DFT results

formula	case	theory	remark	result
Pca2₁ ZrO₂	(001) film, +2% biaxial strain, homogeneous switching via the tetragonal phase	r2SCAN+rVV10	not checked against measurements	ferroelectric switching barrier 40.3 meV per formula unit; P_s along c (ΔP/2) 45.5 μC/cm²
Hf₀.₅Zr₀.₅O₂ in the polar orthorhombic Pca2_1 structure with Al replacing 6.25% and Ge replacing 3.12% of the cations, charge-balanced by vacancies on 1.56% of the O sites	zero stress, single Zr₁₅Hf₁₄Al₂GeO₆₃ SQS, homogeneous polarization switching via Pbcm, O ions crossing the cation planes	HSE06 on r2SCAN+rVV10 geometries	not checked against measurements	ferroelectric switching barrier 193.1 meV per formula unit
polar orthorhombic (Pca21) ZrO2 with Al on 6.25% of the cation sites and compensating vacancies on 1.56% of the O sites	(001) film at -3% biaxial strain, one quasi-random Zr30Al2O63 cell, lowest unconstrained path found for polarization reversal in 32 formula units	DFT (LDA)	not checked against measurements	ferroelectric switching barrier 36.0 meV per formula unit
polar orthorhombic (Pca21) HfO2 with Zr on 75% of the cation sites, with the dopants filling adjacent cation planes in turn, normal to the polar phase's b axis	stress-free, Zr24Hf8O64 cell, uniform polarization reversal through the tetragonal structure	r2SCAN+rVV10	not checked against measurements	ferroelectric switching barrier 52.0 meV per formula unit; energy of the polarization-reversed state with respect to the starting state, for a fixed dopant arrangement -0.1 meV per formula unit; P_s along c (ΔP/2) 53.8 μC/cm²
polar orthorhombic (Pca21) HfO2 with La on 3.12% of the cation sites, Gd on 3.12% of the cation sites and compensating vacancies on 1.56% of the O sites	stress-free, one quasi-random Hf30LaGdO63 cell, uniform polarization reversal through the tetragonal structure	DFT-r2SCAN	not checked against measurements; the tetragonal structure is distorted	ferroelectric switching barrier 64.4 meV per formula unit; energy of the polarization-reversed state with respect to the starting state, for a fixed dopant arrangement 31.3 meV per formula unit; P_s along c (ΔP/2) 46.9 μC/cm²
wurtzite Al0.75Sc0.25N with La on 16.7% of the cation sites	(0001) film at +2% biaxial strain, one quasi-random Al28Sc12La8N48 cell, uniform polarization reversal through the layered hexagonal structure	r2SCAN+rVV10	not checked against measurements	ferroelectric switching barrier 221.7 meV per formula unit; energy of the polarization-reversed state with respect to the starting state, for a fixed dopant arrangement -4.9 meV per formula unit; P_s along c (ΔP/2) 93.2 μC/cm²
polar orthorhombic (Pca21) HfO2 with C on 6.25% of the cation sites	stress-free, one quasi-random Hf30C2O64 cell, lowest unconstrained path found for polarization reversal in 32 formula units	HSE06 on r2SCAN+rVV10 geometries	not checked against measurements	ferroelectric switching barrier 35.7 meV per formula unit
vacancy-compensated Sr-doped Pca2₁ ZrO₂, Sr on 3.12% of cation sites and vacancies on 1.56% of O sites	(111) thin film, in-plane biaxial strain +2%, one Zr₃₁SrO₆₃ quasirandom supercell, homogeneous ferroelectric switching along the Pbcm path in which O²⁻ penetrates the cation planes	r2SCAN+rVV10	not checked against measurements	ferroelectric switching barrier 139.5 meV per formula unit; energy of the polarization-reversed state with respect to the starting state, for a fixed dopant arrangement -0.3 meV per formula unit; P_s along c (ΔP/2) 68.7 μC/cm²; spontaneous polarization P_s perpendicular to the film plane 39.1 μC/cm²
orthorhombic Pca2_1 Hf₀.₅Zr₀.₅O₂ doped with Ge on 6.25% of the cation sites, with uncompensated vacancies on 1.56% of the O sites	σ = 0, one Hf₁₅Zr₁₅Ge₂O₆₃ SQS supercell, coherent polarization reversal with polar/spacer layer exchange	DFT-PBEsol	not checked against measurements; another path to the same state is lower	ferroelectric switching barrier 81.2 meV per formula unit
vacancy-compensated Sr-doped Pca2₁ HfO₂, Sr on 3.12% of cation sites and vacancies on 1.56% of O sites	(111) epitaxial film, biaxial strain of +1%, alloy modelled by one Hf₃₁SrO₆₃ SQS, spatially uniform switching where the spacer layers turn polar and the polar layers turn into spacers	DFT-r2SCAN	not checked against measurements; another path to the same state is lower	ferroelectric switching barrier 59.6 meV per formula unit
wurtzite AlN with 16.7% La on the cation sublattice	+3% biaxially strained (0001) film, disorder represented by a single Al₄₀La₈N₄₈ SQS, concerted polarization flip through the flat-layered hexagonal structure	DFT (LDA)	not checked against measurements	ferroelectric switching barrier 273.5 meV per formula unit; energy of the polarization-reversed state with respect to the starting state, for a fixed dopant arrangement 9.0 meV per formula unit; P_s along c (ΔP/2) 109.2 μC/cm²
vacancy-compensated Sc-doped Pca2₁ ZrO₂, Sc on 6.25% of cation sites and vacancies on 1.56% of O sites	ε = -3% (biaxial), (111) film, Zr₃₀Sc₂O₆₃ SQS supercell, uniform P reversal along the tetragonal-mediated path	DFT-PBEsol	not checked against measurements	ferroelectric switching barrier 14.1 meV per formula unit; energy of the polarization-reversed state with respect to the starting state, for a fixed dopant arrangement -2.5 meV per formula unit; P_s along c (ΔP/2) 53.2 μC/cm²
polar orthorhombic (Pca21) ZrO2 with Te on 6.25% of the cation sites	stress-free, one quasi-random Zr30Te2O64 cell, lowest unconstrained path found for polarization reversal in 32 formula units	r2SCAN+rVV10	not checked against measurements	ferroelectric switching barrier 49.4 meV per formula unit
wurtzite Ga0.75Sc0.25N with Al on 33.3% of the cation sites	stress-free, one quasi-random Ga20Al16Sc12N48 cell, lowest unconstrained path found for polarization reversal in 48 formula units	DFT-r2SCAN	not checked against measurements	ferroelectric switching barrier 82.8 meV per formula unit
polar orthorhombic (Pca21) HfO2 with Ca on 6.25% of the cation sites and compensating vacancies on 3.12% of the O sites	stress-free, one quasi-random Hf30Ca2O62 cell, lowest unconstrained path found for polarization reversal in 32 formula units	DFT (LDA)	not checked against measurements	ferroelectric switching barrier 26.5 meV per formula unit
Hf₀.₅Zr₀.₅O₂ in the polar orthorhombic Pca2_1 structure with Gd replacing 3.12% and Sc replacing 3.12% of the cations, charge-balanced by vacancies on 1.56% of the O sites	σ = 0, Hf₁₅Zr₁₅GdScO₆₃ SQS (one configuration), lowest path found for P reversal of 32 f.u., no constraint on the path	DFT-PBEsol	not checked against measurements	ferroelectric switching barrier 35.5 meV per formula unit
polar orthorhombic (Pca21) Hf0.5Zr0.5O2 with Ge on 6.25% of the cation sites	(111) film at +2% biaxial strain, one quasi-random Hf15Zr15Ge2O64 cell, uniform polarization reversal with the polar and spacer layers swapping roles	HSE06 on r2SCAN+rVV10 geometries	not checked against measurements; may be too low, as this method's own top may lie elsewhere; another path to the same state is lower	ferroelectric switching barrier 1.9 meV per formula unit
vacancy-compensated Gd-doped Pca2₁ ZrO₂, Gd on 6.25% of cation sites and vacancies on 1.56% of O sites	(001) film, biaxial strain ε = -2%, one Zr₃₀Gd₂O₆₃ quasirandom cell, lowest-lying unconstrained +P to −P path found, 32 f.u.	DFT-r2SCAN	not checked against measurements	ferroelectric switching barrier 20.2 meV per formula unit
polar o-Hf₀.₅Zr₀.₅O₂ co-doped on the cation sublattice with Sc (6.25%) and Ta (6.25%)	zero stress, single Hf₁₄Zr₁₄Sc₂Ta₂O₆₄ SQS, homogeneous polarization switching via Pbcm, O ions crossing the cation planes	HSE06 on r2SCAN+rVV10 geometries	not checked against measurements	ferroelectric switching barrier 175.6 meV per formula unit
polar orthorhombic (Pca21) ZrO₂ with Ce on 6.25% of the cation sites	(001) film, biaxial strain ε = 0%, one Zr₃₀Ce₂O₆₄ quasirandom cell, lowest-lying unconstrained +P to −P path found, 32 f.u.	DFT-r2SCAN	not checked against measurements	ferroelectric switching barrier 31.7 meV per formula unit
w-GaN with 12.5% Hf and 4.17% compensating vacancies on the cation sublattice	σ = 0, Ga₄₀Hf₆N₄₈ SQS (one configuration), lowest path found for P reversal of 48 f.u., no constraint on the path	DFT-PBEsol	not checked against measurements	ferroelectric switching barrier 82.3 meV per formula unit
polar orthorhombic (Pca21) ZrO2 with In on 3.12% of the cation sites and Nb on 3.12% of the cation sites	stress-free, one quasi-random Zr30InNbO64 cell, uniform polarization reversal with oxygen crossing the cation planes, through Pbcm	HSE06 on r2SCAN+rVV10 geometries	not checked against measurements	ferroelectric switching barrier 161.6 meV per formula unit
ZrO₂ in the polar orthorhombic Pca2_1 structure with Y replacing 6.25% and Si replacing 3.12% of the cations, charge-balanced by vacancies on 1.56% of the O sites	zero stress, single Zr₂₉Y₂SiO₆₃ SQS, homogeneous polarization switching via Pbcm, O ions crossing the cation planes	DFT-PBEsol	not checked against measurements	ferroelectric switching barrier 123.2 meV per formula unit; energy of the polarization-reversed state with respect to the starting state, for a fixed dopant arrangement 8.5 meV per formula unit; P_s along c (ΔP/2) 70.9 μC/cm²
polar orthorhombic (Pca21) ZrO₂ with Ti on 9.38% of the cation sites	zero stress, single Zr₂₉Ti₃O₆₄ SQS, homogeneous polarization switching via Pbcm, O ions crossing the cation planes	DFT (LDA)	not checked against measurements	ferroelectric switching barrier 111.3 meV per formula unit; energy of the polarization-reversed state with respect to the starting state, for a fixed dopant arrangement 0.3 meV per formula unit; P_s along c (ΔP/2) 68.1 μC/cm²